Task: estimate the RPBE result for Al on Ni's site in Ni (Fm-3m).
Answer: local magnetic moment on the solute atom -0.1 μ_B and change in total magnetic moment due to the defect -2.3 μ_B

Task: estimate the DFT (PBEsol) result for the Mg–vacancy complex (Mg_Ti–V_Ti) in α-titanium (P63/mmc, hexagonal) (minimum-energy geometry along the jump path).
Answer: local magnetic moment on the solute atom 0.0 μ_B and change in total magnetic moment due to the defect 0.0 μ_B

Task: estimate the RPBE result for the W–vacancy complex (W_Au–V_Au) in face-centered cubic gold (minimum-energy geometry along the jump path).
Answer: local magnetic moment on the solute atom 1.3 μ_B and change in total magnetic moment due to the defect 2.2 μ_B

Q: What does DFT (PBEsol) give for substitutional Ni (Ni_Rh) in face-centered cubic metallic rhodium?
A: The local magnetic moment on the solute atom is 0.0 μ_B and the change in total magnetic moment due to the defect is 0.0 μ_B.

Q: What does RPBE give for Fe on Ir's site in fcc Ir (Fm-3m)?
A: The local magnetic moment on the solute atom is 2.8 μ_B and the change in total magnetic moment due to the defect is 2.9 μ_B.

Task: estimate the DFT (PBEsol) result for Fe on W's site in W (Im-3m).
Answer: local magnetic moment on the solute atom 2.2 μ_B and change in total magnetic moment due to the defect 2.8 μ_B

Q: What does RPBE give for substitutional Cr (Cr_Ta) in bcc tantalum metal?
A: The local magnetic moment on the solute atom is 0.0 μ_B and the change in total magnetic moment due to the defect is 0.0 μ_B.

Q: What does RPBE give for substitutional Cr (Cr_Co) in fcc cobalt?
A: The local magnetic moment on the solute atom is -2.4 μ_B and the change in total magnetic moment due to the defect is -6.0 μ_B.

Q: What does DFT (PBEsol) give for substitutional vanadium in ferrite (iron)?
A: The local magnetic moment on the solute atom is -0.8 μ_B and the change in total magnetic moment due to the defect is -3.1 μ_B.

Q: What does RPBE give for Co on Ru's site in hcp Ru (P63/mmc)?
A: The local magnetic moment on the solute atom is 0.0 μ_B and the change in total magnetic moment due to the defect is 0.0 μ_B.

Q: What does RPBE give for substitutional Co (Co_Cu) in fcc copper?
A: The local magnetic moment on the solute atom is 1.5 μ_B and the change in total magnetic moment due to the defect is 1.4 μ_B.

Task: estimate the DFT (r2SCAN) result for a pair made of substitutional vanadium and a single vacancy in fcc aluminum (minimum-energy geometry along the jump path).
Answer: local magnetic moment on the solute atom 1.6 μ_B and change in total magnetic moment due to the defect 1.7 μ_B